compound & case & functional & remark & result \\
\hline
substrate-free ZrO$_2$ film 8 cation layers thick, cut parallel to the (101) plane of the non-polar Pbcn crystal & orientation given for a 5.0 × 5.6 × 5.2 Å bulk cell, each surface carrying 3 adsorbed H$_2$O per 41 Å² & one-shot HSE06 on r2SCAN+rVV10 orbitals and geometries & not checked against measurements; the Pbcn crystal isn't quite a minimum & energy relative to the bulk monoclinic (P21/c) phase and free H2O at 0 K 103.1 meV per cation \\
polar o-HfO$_2$ (110) (bulk Pmn2_1, free-standing slab, 5 cation layers) & orientation given for a 3.4 × 5.1 × 3.8 Å bulk cell, each surface carrying 2 adsorbed H$_2$O per 47 Å² & PBEsol on r2SCAN+rVV10 geometries & not checked against measurements & energy relative to the bulk monoclinic (P21/c) phase and free H2O at 0 K 208.1 meV per cation; energy of the crystal that it was cut from relative to the bulk monoclinic (P21/c) phase 115.1 meV per cation \\